First-principles data

Calculations on AgCaO₆Se₂ (space group C2/c) with hybrid DFT (HSE06) yield a computed minimum direct energy gap of 2.25 eV. With DFT (r2SCAN), we obtain for SrIr4Si3 (space group P4/mmm) an atomic volume of 16.6 Å^3/atom. With r2SCAN+rVV10, we obtain for Cl₆InLi₂Rb (space group R3̄) an energy above the hull (EAH) of 15 meV/atom, an atomization energy per atom of 3.37 eV atom⁻¹ and a calculated density of 2.60 g/cm³. In the lab, B4Cr3 (Immm) shows a band gap of 0 eV (metallic, no gap). Calculations on B₄Cr₃ (space group Immm) with DFT (r2SCAN) yield a computed band gap of 0.00 eV. Calculations on Hf2V3Ni (space group R-3m) with DFT (r2SCAN) yield a volume-normalised absorption cross-section of a small spherical particle in water over 400–700 nm of 14 μm²/μm³ and a volume-normalised absorption cross-section of a small spherical particle in water over 700–1350 nm of 3.5 μm²/μm³. With DFT (r2SCAN), we obtain for Ni₂Rh₂Zn (space group C2/m) a L* of 86, a CIELAB a* of 0.00, a CIELAB b* of 3 and a CIELAB chroma of 3. Calculations on Rb2ScUSe4 (space group P2/m) with r2SCAN+rVV10 yield a distance between the nearest scandium and selenium atoms of 2.76 Å, a distance between the nearest uranium and selenium atoms of 2.92 Å and a distance between the nearest rubidium and selenium atoms of 3.34 Å. With DFT (r2SCAN), we obtain for CrCoP2 (space group P21/m) a d ln M/d ln V of 1.73 and an inverse volume compressibility of 124 GPa.